one adsorbed Ag atom on an Ir(111) substrate by transition-state theory on PBEsol with r2SCAN+rVV10's prefactor (remark: the same calculation in r2SCAN+rVV10 missed its lab check on barriers; only a scale, as the barrier is under 3 kT) → k$_{hop}$ per path along the easiest direction (T = 250 °C) 1e+11 s⁻¹, k$_{hop}$ per path along the easiest direction (T = 400 °C) 1.8e+11 s⁻¹
one adsorbed Cu atom on an Ag(111) substrate by transition-state theory on r2SCAN+rVV10 (remark: this method missed its lab check on barriers; only a scale, as the barrier is under 3 kT) → k$_{hop}$ per path along the easiest direction (T = 100 °C) 1.6e+11 s⁻¹, k$_{hop}$ per path along the easiest direction (T = 250 °C) 3.4e+11 s⁻¹, k$_{hop}$ per path along the easiest direction (T = 400 °C) 5e+11 s⁻¹